Calculated properties

Ni₂InTe (Pbcm), (100) surface, film thickness 7.9 Å; r²SCAN; mean distance to the nearest neighbour 2.526 Å; distance between the film's outermost nuclei 6.048 Å; shortest distance between two atoms 2.466 Å